First-principles data

r²SCAN+rVV10 predicts that the In<sub>Ti</sub> defect (site 1 of 2) in NbTi<sub>2</sub>Si<sub>3</sub>C<sub>6</sub> [P3m1] (1 in 6) has a density of states N(E) averaged over approximately E<sub>F</sub> ± 0.4 eV of 0.181 states/eV per atom.
PBEsol gives the Ni<sub>Fe</sub> defect in Cu<sub>3</sub>FeS<sub>4</sub> [I-42m] (1 in 4) a density of states N(E) averaged over approximately E<sub>F</sub> ± 0.4 eV of 0.666 states/eV per atom, a degree of spin polarisation around E<sub>F</sub> of 10.53 %, a M<sub>tot</sub> per cell of 7.902 μ_B and a largest local spin magnetic moment μ<sub>spin</sub> of 2.372 μ_B.
OFR2 predicts that TaRuP [Pnma] has a density of states N(E) averaged over approximately E<sub>F</sub> ± 0.4 eV of 0.339 states/eV per atom.
r²SCAN+SOC gives AuAg2In [I4/mmm] a density of states N(E) averaged over approximately E<sub>F</sub> ± 0.4 eV of 0.286 states/eV per atom.
PBEsol gives the Si<sub>Ir</sub><sup>0</sup> defect in SrIrSi [P4/nmm] (24-atom cell) a density of states N(E) averaged over approximately E<sub>F</sub> ± 0.4 eV of 0.514 states/eV per atom.
MGGAC gives Pt<sub>3</sub>Si [C2/m] a density of states N(E) averaged over approximately E<sub>F</sub> ± 0.4 eV of 0.287 states/eV per atom.
BLYP gives the Ta<sub>Cu</sub> defect (site 2 of 2) in famatinite-type Cu<sub>3</sub>AsSe<sub>4</sub> (1 in 15) a density of states N(E) averaged over approximately E<sub>F</sub> ± 0.4 eV of 0.391 states/eV per atom.
r2SCAN predicts that the In<sub>Zn</sub><sup>0</sup> defect in ZrCoZnIn [F-43m] (32-atom cell) has a density of states N(E) averaged over approximately E<sub>F</sub> ± 0.4 eV of 0.330 states/eV per atom.
HSE12 gives the W<sub>Ta</sub> defect (3-fold site) in Ta<sub>4</sub>AlC<sub>3</sub> MAX phase (3.12% W) a density of states N(E) averaged over approximately E<sub>F</sub> ± 0.4 eV of 0.252 states/eV per atom.
r2SCAN gives the Mo<sub>W</sub> defect in TaV<sub>2</sub>W<sub>2</sub>Si<sub>10</sub> [I4/mmm] (25% Mo) a density of states N(E) averaged over approximately E<sub>F</sub> ± 0.4 eV of 0.273 states/eV per atom.
PBEsol gives a neutral W-on-Rh antisite in WIr2Rh [Amm2] (32-atom cell) a density of states N(E) averaged over approximately E<sub>F</sub> ± 0.4 eV of 0.581 states/eV per atom.
r2SCAN predicts that the Vac<sub>Ga</sub><sup>0</sup> defect (4-fold site) in ScPt<sub>2</sub>Ga<sub>7</sub> [I4/mmm] (30-atom cell) has a density of states N(E) averaged over approximately E<sub>F</sub> ± 0.4 eV of 0.315 states/eV per atom.
LDA gives ordered Ta<sub>0.5</sub>Nb<sub>0.5</sub>Pd<sub>2</sub> [Cmmm] a density of states N(E) averaged over approximately E<sub>F</sub> ± 0.4 eV of 0.633 states/eV per atom.
BEEF-vdW gives the Al<sub>S</sub> defect (3-fold site) in Sb<sub>2</sub>AsS<sub>2</sub> [C2/m] (8.33% Al) a density of states N(E) averaged over approximately E<sub>F</sub> ± 0.4 eV of 0.194 states/eV per atom.
HSE06 gives the Mn<sub>Fe</sub> defect in D019 Fe<sub>3</sub>Ge (1 in 18) a density of states N(E) averaged over approximately E<sub>F</sub> ± 0.4 eV of 0.364 states/eV per atom, a degree of spin polarisation around E<sub>F</sub> of -28.76 %, a M<sub>tot</sub> per cell of 49.43 μ_B and a largest local spin magnetic moment μ<sub>spin</sub> of 3.493 μ_B.
r²SCAN+D3(BJ) gives Ta substituting for Pt (site 3 of 3) in Pt3Al [P4/mbm] (1 in 24) a density of states N(E) averaged over approximately E<sub>F</sub> ± 0.4 eV of 0.395 states/eV per atom.